{"formula": "amorphous In-Ga-Zn-O (In:Ga:Zn = 2:3:1)", "case": "13 non-hydroxyl O atoms (those within 4 Å of the defect) at interstitial H (charge -1; as a hydroxyl; nearest metals Zn at 2.3 Å, Ga at 2.5 Å, In at 2.7 Å, In at 3.0 Å and Ga at 3.1 Å)", "xc": "r2SCAN", "remark": "not checked against measurements; a learned potential made the glass; it may ionize in a larger cell; metals trap two of the electrons, and in HSE06 such forms are almost never as stable as charge +1; includes a lasting rearrangement of the glass; without the cell's charged background, about 0.2 eV higher per unit of positive charge", "average initial-state O 1s core-level binding energy shift relative to the same atoms in the defect-free structure [eV]": -0.03}